DFT results

We ran DFT-r2SCAN on Ti at the Σ17(410)[001] STGB in fcc Cu (A = 0.79 nm² per solute) (remark: not checked against measurements) and found that its free surface segregation energy E_seg (bulk Cu substitutional reference, most stable site on either fracture surface, exothermic negative) is -0.29 eV.